DFT results

Formula  Space group  System  Method  Remark  Result
AgAlS2  P3m1  -  AM05  -  mh* (harmonic average over directions) 0.753 m_e
Al4PAsSb2  Cm  -  PBEsol  -  mh* (harmonic average over directions) 0.210 m_e
GeIn3SbS7  P3m1  -  r²SCAN  -  mh* (harmonic average over directions) 0.559 m_e
GaB5N6  P-62m  -1.6% biaxial strain parallel to (11-20)  r2SCAN+D3(BJ)  -  mh* (harmonic average over directions) 0.988 m_e; strain energy 6.355 meV/atom; mean in-plane stress (negative in compression) -6.399 GPa
HfSnGe2O8  I-4  -  PW91  doubtful  mh* (harmonic average over directions) 4.666 m_e
LiLaHfTiO6  F-43m  -  PBE  doubtful  mh* (harmonic average over directions) 1.460 m_e
K2TaNbO6  Fm-3m  -  LDA  doubtful  mh* (harmonic average over directions) 1.464 m_e
TiSiO4  F-43m  -  PBEsol  doubtful  mh* (harmonic average over directions) 1.635 m_e
In2AlP2As  P3m1  +3% biaxial strain parallel to (0001)  r²SCAN  -  mh* (harmonic average over directions) 0.215 m_e
Sr3AsCl3  Pm-3m  on the lattice of Sr3PCl3  PBEsol  -  mh* (harmonic average over directions) 0.343 m_e
Bi2S3  -  2D sheet, at the lattice parameters of Bi2Se3  r²SCAN  doubtful  mh* (harmonic average over directions) 0.769 m_e
Cd3Mg3S5Se  Cm  -  PBEsol  -  mh* (harmonic average over directions) 0.466 m_e
NbOBrI  -  2D sheet, in-plane strain: +0.75%, biaxial  LAK  doubtful  mh* (harmonic average over directions) 1.941 m_e
Ge2N2O  Cmc21  -1% biaxial strain in the (010) plane  revPBE+D3(BJ)  -  mh* (harmonic average over directions) 1.786 m_e; strain energy 1.693 meV/atom; mean in-plane stress (negative in compression) -2.007 GPa
ordered In0.25Ga0.25Al0.5N  Pm  +2% biaxial strain in (001), no Poisson relaxation  WC  -  mh* (harmonic average over directions) 0.495 m_e
ordered Ge0.4Si0.6  R-3m  -  PBE  -  mh* (harmonic average over directions) 0.153 m_e
TiSi2GeO8  P-1  -  r²SCAN  -  mh* (harmonic average over directions) 1.476 m_e
Rb4Si2GeCS2  Cm  ε_[100] = +2.4%, uniaxial  PBEsol+D3(BJ)  doubtful  mh* (harmonic average over directions) 1.541 m_e
ordered Hf0.25Zr0.75S2  I-42m  at a pressure of 0.5 GPa  PBE  -  mh* (harmonic average over directions) 0.462 m_e
B2S2Te  I4_1md  -  WC  doubtful  mh* (harmonic average over directions) 0.835 m_e
KBaZrNbO6  F-43m  +1.6% biaxial strain in the (001) plane  LDA  doubtful  mh* (harmonic average over directions) 1.352 m_e
Ca3PF3  Pm-3m  -  PBE  -  mh* (harmonic average over directions) 0.481 m_e
SnPb4STe4  R3m  -  LDA  doubtful  mh* (harmonic average over directions) 0.080 m_e
Na2H2SbCl  Pm  at 1 GPa  PBE  doubtful  mh* (harmonic average over directions) 0.783 m_e
Ba3GeS4  Pm-3m  -  optB88-vdW  -  mh* (harmonic average over directions) 0.568 m_e
ordered In1.5Ga0.5S3  R3  -1.5% biaxial strain parallel to (0001)  PBEsol  -  mh* (harmonic average over directions) 0.601 m_e; strain energy 5.302 meV/atom; mean in-plane stress (negative in compression) -2.554 GPa
Bi2FeAlO6  R3  -  PBEsol  not the ground state; doubtful  mh* (harmonic average over directions) 4.073 m_e
Sb6SSe4Te4  -  2D sheet  r²SCAN  doubtful  mh* (harmonic average over directions) 0.527 m_e
LaCuSTe  P2_1/c  +0.75% biaxial strain parallel to (010)  PBEsol  -  mh* (harmonic average over directions) 0.302 m_e; strain energy 0.848 meV/atom; mean in-plane stress (negative in compression) 0.889 GPa
ordered Ge0.5Si0.5O2  Cmmm  -  PBEsol  -  mh* (harmonic average over directions) 1.252 m_e
ordered Mg0.25Cd0.25Zn0.5S  P3m1  +1.5% biaxial strain parallel to (0001)  mBJ  -  mh* (harmonic average over directions) 0.795 m_e
ordered Sc0.8In0.2N  R-3m  -1% biaxial strain parallel to (0001)  WC  -  mh* (harmonic average over directions) 0.378 m_e